Computed values

Task: estimate the r2SCAN+D3(BJ) result for AuGaSSe (#8) (under biaxial strain of +0.5% in the (001) plane).
Answer: energy relative to the unstrained cell 0.406 meV/atom and mean in-plane stress, positive in tension 0.608 GPa

Q: What does PET-OMAD-S (machine-learned potential) give for Ti5CN4 (R-3m) (+2% biaxial strain in the (0001) plane)?
A: The energy relative to the unstrained cell is 11.47 meV/atom and the mean in-plane stress, positive in tension is 9.385 GPa.

Q: What does r2SCAN+D3(BJ) give for SSe<sub>5</sub>TiZr<sub>2</sub> (#8) (ε = +2% along [010], all other strain components zero)?
A: The energy relative to the unstrained cell is 3.383 meV/atom and the uniaxial stress, positive in tension is 2.353 GPa.

Task: estimate the PET-OMat-S (machine-learned potential) result for CdHg2Zn3O6 (Cm) (+3% biaxial strain in the (100) plane, other dimensions held).
Answer: energy relative to the unstrained cell 15.39 meV/atom and mean in-plane stress, positive in tension 5.208 GPa

Q: What does PET-OMat-S (machine-learned potential) give for Mn<sub>2</sub>PbSb (#187) (under biaxial strain of +1% in the (0001) plane)?
A: The energy relative to the unstrained cell is 1.546 meV/atom and the mean in-plane stress, positive in tension is 1.174 GPa.

Q: What does GFN1-xTB (tight binding) give for AlAsGa<sub>3</sub>P<sub>3</sub> (#160) (under biaxial strain of +2% in the (0001) plane)?
A: The energy relative to the unstrained cell is 7.711 meV/atom and the mean in-plane stress, positive in tension is 2.678 GPa.

Task: estimate the PET-OMat-S (machine-learned potential) result for AlO<sub>3</sub>Sc perovskite (#62) (under biaxial strain of +1.5% in the (010) plane).
Answer: energy relative to the unstrained cell 5.074 meV/atom and mean in-plane stress, positive in tension 5.526 GPa

Task: estimate the PET-OMAD-S (machine-learned potential) result for Ge<sub>2</sub>MoSi<sub>2</sub>W (#38) (+3% biaxial strain in (001), no Poisson relaxation).
Answer: energy relative to the unstrained cell 34.21 meV/atom and mean in-plane stress, positive in tension 12.13 GPa

Task: estimate the GFN1-xTB (tight binding) result for cobalt nickel silicide (CoNiSi<sub>4</sub>) (#12) (under biaxial strain of -2.4% in the (001) plane).
Answer: energy relative to the unstrained cell 5.015 meV/atom and mean in-plane stress, positive in tension -2.546 GPa

Task: estimate the PET-OMat-S+D3(BJ) (machine-learned potential) result for rutile-type O<sub>2</sub>Zr (+2.4% biaxial strain in (100), no Poisson relaxation).
Answer: energy relative to the unstrained cell 21.32 meV/atom and mean in-plane stress, positive in tension 10.49 GPa

Task: estimate the PET-MAD-S 1.6 (machine-learned potential) result for cubic BaTiO3 (Pm-3m) (+4.5% uniaxial strain along [001], other dimensions held).
Answer: energy relative to the unstrained cell 20.99 meV/atom and uniaxial stress, positive in tension 10.91 GPa

Q: What does r2SCAN+D3(BJ) give for MoSSe (#164) (under biaxial strain of -1.6% in the (0001) plane)?
A: The energy relative to the unstrained cell is 8.470 meV/atom and the mean in-plane stress, positive in tension is -4.374 GPa.

Task: estimate the GGA-PBEsol result for ordered In<sub>0.2</sub>Ga<sub>0.8</sub>Sb (#160) (under biaxial strain of -1% in the (0001) plane).
Answer: energy relative to the unstrained cell 2.104 meV/atom and mean in-plane stress, positive in tension -1.097 GPa

Task: estimate the r²SCAN result for ordered Sn<sub>0.5</sub>Ge<sub>0.5</sub>O<sub>2</sub> (#119) (ε = +2.4% along [001], all other strain components zero).
Answer: energy relative to the unstrained cell 4.736 meV/atom and uniaxial stress, positive in tension 5.733 GPa

Q: What does PET-OMAD-S (machine-learned potential) give for zirconium sulfide (ZrS<sub>2</sub>) (#29) (ε = +1.5% along [100], all other strain components zero)?
A: The energy relative to the unstrained cell is 2.421 meV/atom and the uniaxial stress, positive in tension is 2.636 GPa.

Task: estimate the PBE+D3 result for 2H-CuInO2 (P63/mmc) (-3% biaxial strain in the (0001) plane).
Answer: energy relative to the unstrained cell 15.25 meV/atom and mean in-plane stress, positive in tension -5.827 GPa

Task: estimate the PET-OMat-S (machine-learned potential) result for strontium tin oxide (SrSnO<sub>3</sub>) (#74) (under biaxial strain of -1.5% in the (001) plane).
Answer: energy relative to the unstrained cell 5.038 meV/atom and mean in-plane stress, positive in tension -4.024 GPa

Q: What does vdW-DF-cx give for AgAuF4 (I4/mcm) (-2% biaxial strain in the (001) plane)?
A: The energy relative to the unstrained cell is 1.967 meV/atom and the mean in-plane stress, positive in tension is -1.048 GPa.

Q: What does MACE-MPA-0 (machine-learned potential) give for tantalum titanium silicide (TaTi<sub>3</sub>Si<sub>4</sub>) (#47) (under biaxial strain of +2.4% in the (100) plane)?
A: The energy relative to the unstrained cell is 9.287 meV/atom and the mean in-plane stress, positive in tension is 4.126 GPa.

Q: What does PET-MAD-S 1.6 (machine-learned potential) give for ordered Ga<sub>0.6</sub>Al<sub>0.4</sub>Sb (#160) (under biaxial strain of +4.5% in the (0001) plane)?
A: The energy relative to the unstrained cell is 37.78 meV/atom and the mean in-plane stress, positive in tension is 4.423 GPa.

Q: What does GGA-PBE give for ordered Si<sub>0.5</sub>Ge<sub>0.25</sub>Sn<sub>0.25</sub> (#156) (+3% biaxial strain in (0001), no Poisson relaxation)?
A: The energy relative to the unstrained cell is 20.15 meV/atom and the mean in-plane stress, positive in tension is 4.067 GPa.

Q: What does GGA-PBE give for lithium bismuth sulfide (LiBiS<sub>2</sub>) (#123) (under biaxial strain of +0.75% in the (001) plane)?
A: The energy relative to the unstrained cell is 0.918 meV/atom and the mean in-plane stress, positive in tension is 0.999 GPa.

Q: What does PET-MAD-S 1.6+D3(BJ) (machine-learned potential) give for a free-standing 2D crystal of ordered Mo<sub>0.5</sub>W<sub>0.5</sub>S<sub>2</sub> (under an in-plane biaxial strain of +1.5%)?
A: The energy relative to the unstrained cell is 7.574 meV/atom and the mean in-plane stress, positive in tension is 2.698 N/m.

Q: What does GGA-PBEsol give for Cl<sub>3</sub>Ge<sub>2</sub>Mg<sub>2</sub>N<sub>3</sub> (#146) (under biaxial strain of +1.2% in the (10-10) plane)?
A: The energy relative to the unstrained cell is 1.907 meV/atom and the mean in-plane stress, positive in tension is 1.879 GPa.